{"formula": "indium titanate (In2TiO5)", "sg": "No. 62", "xc": "HSE06", "maximum directional lattice thermal conductivity κ_lat at T = 300 K (BTE with HSE06 force constants) [W m⁻¹ K⁻¹]": 5.70}
{"formula": "B2 O6 Pb1 Ti1", "sg": "No. 148", "xc": "HSE06", "calculated E_g [eV]": 4.0}
{"formula": "Hf2 N3 Ti2", "sg": "No. 12", "case": "(31-1) facet", "xc": "r2SCAN", "surface energy per unit area [J/m²]": 1.7}
{"formula": "S1 Si1 Te1", "sg": "No. 14", "case": "(100) facet", "xc": "r2SCAN+rVV10", "surface energy per unit area [J/m²]": 0.1}
{"formula": "Ba1 Mn2 O4", "sg": "No. 57", "xc": "r2SCAN+U", "magnetization M [μB/atom]": 0.0}
{"formula": "N5 Ti8", "sg": "No. 115", "xc": "r2SCAN", "phonon-limited resistivity at 300 K along the most conductive direction (r2SCAN, with any spin-orbit correction) [micro-ohm cm]": 49.76}
{"formula": "beta-gallium oxide", "sg": "No. 12", "xc": "Boltzmann equation in r2SCAN", "coherence fraction κ_C/(κ_P + κ_C) at 300 K from r2SCAN BTE calculations [%]": 1.76, "κ_L,max/κ_L,min at 300 K (r2SCAN, BTE)": 1.65, "lattice thermal conductivity along the least conductive direction at 300 K (BTE, r2SCAN) [W m⁻¹ K⁻¹]": 13.49, "r2SCAN BTE mode-averaged phonon linewidth normalized by frequency at 300 K [%]": 1.33, "κ_l,avg (300 K, phonon BTE, r2SCAN) [W m⁻¹ K⁻¹]": 17.52, "experimental value": "thermal conductivity = 21 W/(m K) (β)"}
{"formula": "Ce1 Cu2 K2 S4", "sg": "No. 12", "xc": "HSE06", "calculated smallest direct gap [eV]": 1.67, "ρ [g/cm³]": 3.86, "energy relative to competing phases [meV/atom]": 30}
{"formula": "3C-silicon carbide", "xc": "r2SCAN", "calculated smallest direct gap [eV]": 5.04, "experimental value": "smallest direct gap = 6.0 eV (cubic, 300 K)"}
{"formula": "S6 Y5", "sg": "No. 12", "xc": "r2SCAN+rVV10", "bulk elastic modulus [GPa]": 81}
{"formula": "In3 Pt2 Sc3", "sg": "No. 63", "xc": "r2SCAN, for the best-conducting or the mean polarisation", "remark": "above a zero of ε1 at 1.57 eV that is too damped to count", "lowest plasmon energy for the most conductive or the average polarisation [eV]": 12.86}
{"formula": "NaCoAs", "sg": "P4/nmm", "xc": "r2SCAN+rVV10", "plasma frequency ω_p along a [eV]": 3.23, "b-axis plasma energy ħω_p [eV]": 3.23, "plasma frequency for light polarized along c [eV]": 1.64, "largest principal value of the plasma frequency tensor [eV]": 3.23}
{"formula": "HP-Bi2O3", "sg": "P31c", "xc": "HSE06", "calculated E_g [eV]": 2.7, "experimental value": "Bi2O3 (P21/c): band gap = 2.8 eV (approximate)"}
{"formula": "S1 Se1 Si1", "sg": "No. 14", "xc": "r2SCAN+rVV10", "percentage of the positive CTE contribution offset by negative-Grüneisen modes at 300 K (r2SCAN) [%]": 0.00}
{"formula": "orthorhombic silicon diarsenide", "xc": "r2SCAN+rVV10", "G [GPa]": 18, "E [GPa]": 43}
{"formula": "Cu1 Pt2 Se4", "sg": "No. 10", "case": "temperature: 300", "xc": "Boltzmann equation in the hybrid HSE06", "HSE06-BTE ⟨κ_l⟩ at 300 K [W m⁻¹ K⁻¹]": 6.35, "κ_L along the lowest-κ direction at 300 K (HSE06, BTE) [W m⁻¹ K⁻¹]": 5.32, "ratio of κ_L along the most conductive direction to that along the least conductive at 300 K (Boltzmann transport, HSE06)": 1.33, "average fractional linewidth Γ/ω at T = 300 K from the HSE06 phonon BTE [%]": 2.10, "relative coherence contribution to the lattice thermal conductivity at 300 K (BTE, HSE06) [%]": 2.56}
{"formula": "bromine pentafluoride (BrF5)", "sg": "No. 36", "xc": "HSE06+D3", "mean atomic volume [Å3/atom]": 16}
{"formula": "Cu2InAlSe4", "sg": "I-4", "xc": "HSE06", "mean atomic volume [Å3/atom]": 23}
{"formula": "B2 C2 Ca1", "sg": "No. 140", "xc": "Meep, on r2SCAN with the gap of HSE06", "polarization extinction ratio (PER) of the wire grid at 248 nm [dB]": 11.9, "transmission of the wire grid at 248 nm [%]": 55}
{"formula": "greenockite (cadmium sulfide)", "xc": "HSE06", "ΔE_f [eV atom⁻¹]": -0.8, "experimental value": "formation enthalpy = -144 kJ/mol (298 K)"}
{"formula": "Ba1 S3 Ta1", "sg": "No. 194", "xc": "r2SCAN", "G [GPa]": 13, "E [GPa]": 36}
{"formula": "CaIn2F8", "sg": "P21/c", "xc": "optB86b-vdW", "ΔE_f [eV atom⁻¹]": -2.9}
{"formula": "Na2 O4 Sn1 Zn1", "sg": "No. 10", "xc": "r2SCAN+rVV10", "magnetization M [μB/atom]": 0.0}
{"formula": "C3 Cr2 Nb2", "sg": "No. 166", "case": "spin-unpolarized", "xc": "r2SCAN", "ΔE_f [eV atom⁻¹]": -0.3}
{"formula": "Al1 Ba2 Ge2 Li1", "sg": "No. 72", "xc": "r2SCAN+rVV10", "calculated E_g [eV]": 0.0}
{"formula": "spinel zinc indate", "xc": "r2SCANh, of the electrons alone, at long wavelengths", "optical birefringence": 0.000, "optical index n": 1.990}
{"formula": "Bi1 La1 Sb1", "sg": "No. 64", "xc": "r2SCAN+rVV10", "intermediate principal plasma energy normalized to the largest": 0.85, "flat-surface solar absorptance [%]": 45, "daylight transmittance at a film thickness of 10 nm [%]": 35, "−Re(ε)/Im(ε) at a wavelength of 633 nm": 0.00, "R at 633 nm [%]": 46, "polarised reflectance contrast ΔR at 633 nm [points]": 13}
{"formula": "potassium aurate (KAuO2)", "sg": "No. 47", "xc": "r2SCAN+rVV10", "ρ [g/cm³]": 7.23, "energy relative to competing phases [meV/atom]": -124, "crystal binding energy relative to isolated atoms [eV atom⁻¹]": 3.55, "experimental value": "density = 7.06 g/cm³ (X-ray powder diffraction)"}
{"formula": "Al2 Mg1 N4 Si1", "sg": "No. 31", "case": "(010) facet", "xc": "r2SCAN+rVV10", "ionization potential [eV]": 5.1}
{"formula": "Na2AuAs", "sg": "Cmcm", "xc": "r2SCAN", "G [GPa]": 18, "E [GPa]": 45}
{"formula": "S1 Se1 Tb2", "sg": "No. 141", "case": "(001) facet", "xc": "r2SCAN", "surface energy per unit area [J/m²]": 0.6}
{"formula": "Au1 Ga1 S1 Te1", "sg": "No. 9", "xc": "AMSET without the carriers' screening of phonons (r2SCAN's bands fitted to HSE06's, with spin-orbit coupling)", "AMSET-calculated electron mobility μ_e at 600 K [cm²/Vs]": 71, "(S²σ)_max (n-type, T = 600 K, AMSET) [μW/(cm K²)]": 19.6, "n-type Seebeck coefficient S (10¹⁹ cm⁻³, 600 K, AMSET) [μV K⁻¹]": -345, "ZT at optimal n-type doping (T = 600 K, assumed κ_L)": 0.72, "electron drift mobility along the second-best axis at T = 600 K from AMSET [cm²/Vs]": 67, "intrinsic electron–polar-phonon scattering rate at 600 K [per ps]": 57.3}